Simulation summary

polar orthorhombic (Pca21) HfO2 with Pr on 12.5% of the cation sites and compensating vacancies on 3.12% of the O sites (stress-free, one quasi-random Hf28Pr4O62 cell) was studied in GGA-PBEsol (remark: not checked against measurements; the polar phase is strongly distorted), where its tr(ε∞)/3 equals 5.04.
AlH3(N(CH3)3)(ads) → AlH2(N(CH3)3)(ads) + H(ads) on Co(0001) was studied in RPBE//rev-vdW-DF2 (remark: it probably has a faster way to split), where its transition-state energy relative to the adsorbed reactant equals 0.06 eV and its transition-state energy referenced to the vapour-phase reactant equals -1.63 eV.
GaCl3 adsorbed on bare C54-TiSi2(001) (coverage 0.64 per nm², intact) was studied in rev-vdW-DF2 (remark: the thin slab distorts; the surface is metastable, as it has a lower form; at best metastable, as a reacted form is lower in r2SCAN+rVV10), where its shortest Cl-Ti bond length between adsorbate and surface equals 2.40 angstrom.
Within optB88-vdW//r2SCAN+rVV10, the reaction Hf(NMe2)4 → C8H23HfN4* + H* (by C-H scission; Hf(NMe2)4 = tetrakis(dimethylamido)hafnium) at a full inhibitor layer of (dimethylamino)trimethylsilane (bound by SiMe3(NMe2) → SiC5H14N* + ½ H2; 1.9 per nm²), less one molecule per cell, on clean Ru(0001) surface (cell footprint 1.57 nm²) (remark: not checked against measurements; the inhibitors move aside, over an unknown barrier) is found to have a ΔE, separated reactants → adsorbed products of -2.81 eV.